Computed values

formula & symmetry & system & functional & WF [eV] \\
\hline
rammelsbergite (NiAs$_{2}$) & Pnnm & (101) surface, As termination above Ni & DFT-r2SCAN & 5.09 \\
Ga₅RhU(001) & P4/mmm & terminated by 2 Ga, with Rh beneath & DFT-r2SCAN & 3.98 \\